## In2Al2PSb2As in C2
r²SCAN results
directionally averaged hole effective mass (harmonic mean): 0.186 m_0

## molybdenum nitride (Mo3N2) in No. 167
PET-OMat-S (machine-learned potential) results
remark: without LO-TO splitting
highest Γ-point phonon frequency: 575 1/cm

## titanium carbide (Ti3C) in No. 167
HSE results
calculated E_gap: 0.00 eV

## Li2Zn in Cmcm
HSE results
atomic volume: 16.1 Å3/atom

## TaWCN in No. 25
GGA-PBEsol results
atomic volume: 10.5 Å3/atom

## WPt2 in Immm, -2.25% uniaxial strain along [100]
EAM (force field) results
elastic strain energy: 4.534 meV per atom
uniaxial stress (tension positive): -4.292 GPa

## Mg-Zr-Ru compound MgZrRu4 in No. 216
MACE-MPA-0 (machine-learned potential) results
atomic volume: 16.2 Å3/atom

## ordered In0.5Ga0.5P in No. 156
PBEsol+D3(BJ) results
atomic volume: 22.5 Å3/atom

## ordered BaZn0.5Cd0.5 in No. 225
PBEsol+SOC results
E_f: -0.21 eV per atom

## zirconium vanadium sulfide (ZrVS4) in No. 8
r²SCAN+D3(BJ)+SOC results
DOS near EF (about ±0.2 eV): 0.333 states/eV per atom
largest local magnetic moment (spin contribution): 1.124 μB
largest single-atom μ_orb (magnitude): 0.010 μB

## Na2GeBr2Cl2 in Cmmm
HISS results
conduction-band effective mass: 0.53 m_0

## lutetium copper oxide (Lu3CuO6) in No. 2, +3% [100] uniaxial strain
r²SCAN results
elastic strain energy: 5.726 meV per atom
uniaxial stress (tension positive): 4.913 GPa

## Cd4MgBeSe5Te in No. 8
HSE results
volumetric mass density: 5.080 g/cm3
average nearest-neighbour interatomic distance: 2.511 angstrom
lattice parameter along the a axis: 15.88 angstrom
lattice constant b: 4.230 angstrom
c-axis lattice parameter: 10.16 angstrom
β angle of the conventional unit cell: 105.7 degrees

## Be3HgTe4 in P-43m
DFT-LDA results
remark: doubtful
static k value: 11.2

## AuZn5 in P-62m
r²SCAN results
lattice parameter along the a axis: 4.787 angstrom
c-axis lattice parameter: 4.386 angstrom
volumetric mass density: 9.996 g/cm3
average nearest-neighbour interatomic distance: 2.706 angstrom
smallest first-neighbour distance of gold: 2.735 angstrom
d_max from Au to its first coordination shell: 2.764 angstrom

## Ir-Sn-Pb compound Ir2SnPb3 in No. 224
DFT-LDA results
calculated E_gap: 0.00 eV